Within DFT-r2SCAN, CsRbHgTe (F-43m, no. 216) is found to have a cell length a of 8.825 Å.

Zn_Pt (site 1 of 4) in WPt9In2 (P4/mmm, no. 123) (x_Zn = 11.1%) was studied in DFT-PBEsol, where its density of electronic states g(E) within roughly 0.4 eV on either side of the Fermi level equals 0.655 states/eV per atom.

CdZn2HgSTe3 (Amm2, no. 38) was studied in Stillinger-Weber (force field), where its volume per atom equals 28.5 A^3/atom.

Within DFT (LDA), V_Sc[0] (13-fold site) in Sc2Ni3Sn2 (R3m, no. 160) (28-atom cell, μi = μi(pure element)) (remark: doubtful: it includes the strain energy of another functional's geometry) is found to have a ΔEf of 3.93 eV.

Within DFT (LDA), W_Ta in TaNbNi2Al4 (Cm, no. 8) (site fraction 1/4) (remark: doubtful: it includes the strain energy of another functional's geometry) is found to have a ΔE_sub of 0.32 eV.

V_H[0] (2-fold site) in Ba2CdH6 (I4/mmm, no. 139) (36-atom cell, μi = μi(pure element)) was studied in PBEsol+D3(BJ) (remark: doubtful: it includes the strain energy of another functional's geometry), where its ΔEf equals 0.93 eV.

V_Li[0] in LiGeBiTe3 (P3m1, no. 156) (24-atom cell, μi = μi(pure element)) was studied in BEEF-vdW (remark: doubtful: it includes the strain energy of another functional's geometry), where its ΔEf equals 1.71 eV.

As_V in A15 V3Co (site fraction 1/24) was studied in PET-OMat-S (machine-learned potential), where its ΔE_sub equals -0.22 eV.

Within SOGGA, La2YNi (P4mm, no. 99) is found to have a density of electronic states g(E) within roughly 0.2 eV on either side of the Fermi level of 1.335 states/eV per atom and a mean carrier speed at the Fermi energy of 2.954 10⁵ m/s.

Within DFT-r2SCAN, Ga_Ge in Mg2Ir5B2Ge (P4/mbm, no. 127) (site fraction 1/4) is found to have a density of electronic states g(E) within roughly 0.4 eV on either side of the Fermi level of 0.159 states/eV per atom.

Within DFT (LDA), W_Ta (site 2 of 2) in TaSi2C3 (Cm, no. 8) (site fraction 1/6) (remark: doubtful: it includes the strain energy of another functional's geometry) is found to have a ΔE_sub of 0.96 eV.

Within DFT-r2SCAN, V_Ag[0] (site 1 of 3) in Sc6Ag5Bi (Immm, no. 71) (supercell of 24 atoms) is found to have a density of electronic states g(E) within roughly 0.4 eV on either side of the Fermi level of 0.918 states/eV per atom.

Co_Mn in MnGe2 (I4/mcm, no. 140) (site fraction 1/8) was studied in DFT-r2SCAN (remark: doubtful: the cells may differ in a second way, such as a distortion that only some of them made, so their differences needn't come from the stated change), where its cell length a equals 5.969 Å, its unit-cell parameter c equals 5.066 Å, its average bond length at the dopant site (10 nearest neighbors) equals 2.547 Å and its lattice volume change on a per-atom basis equals 0.556 %.

Within DFT-r2SCAN, S_N (site 1 of 2) in Sc4GaN3 (P63/mmc, no. 194) (x_S = 4.17%) is found to have a density of electronic states g(E) within roughly 0.4 eV on either side of the Fermi level of 0.218 states/eV per atom.

Within r2SCAN+SOC, Pd_Pt in Mg5Rh4Pt (P4/mmm, no. 123) (site fraction 1/4) is found to have a density of electronic states g(E) within roughly 0.4 eV on either side of the Fermi level of 0.515 states/eV per atom.

Within DFT-HSE06, a thin film exposing the (11-20) face of GdCuO2 (around 7 Å in thickness, indices relative to the ordered structure's axes, outermost Gd exchanged for La) is found to have a net magnetic moment μ of 0.88 μB/atom.

Ca3Hf2TaN6 (C2/m, no. 12) was studied in r2SCAN+SOC, where its density of electronic states g(E) within roughly 0.4 eV on either side of the Fermi level equals 0.156 states/eV per atom.

Within DFT-PBEsol, Sr4Ag (Fdd2, no. 43) is found to have a formation enthalpy of -0.07 eV per atom.

Within DFT-r2SCAN, Ti2CuAu3 (P4mm, no. 99) is found to have a net magnetic moment μ of 0.17 μB/atom.

The (10-10) surface of CsVI3 (P63/mmc) (6.9 Å film) was studied in r2SCAN+D3(BJ)-ATM (remark: not the ground state), where its net magnetic moment μ equals 0.60 μB/atom.

Within DFT-r2SCAN, the Pd3Au4 (010) surface (Immm, no. 71) (9.8 Å thin film) is found to have a mean nearest-neighbour distance of 2.808 Å, a z_max − z_min of the slab's atomic positions of 7.887 Å and a min. internuclear distance of 2.792 Å.

Within DFT-HSE06, the Ca2WO5 (001) surface (C2, no. 5) (5.4 Å thin film) is found to have a specific surface energy of 0.66 J/m2.

the InCdBr3 (010) surface (Pnma, no. 62) (8.1 Å thin film) was studied in DFT-HSE06, where its E_vac − E_CBM equals 2.62 eV.

Within SevenNet-l3i5 (machine-learned potential), Ti substituting for V (next to 8 V) in V8Rh (I4/mmm) (1 in 24) is found to have a ΔE_sub of -0.04 eV.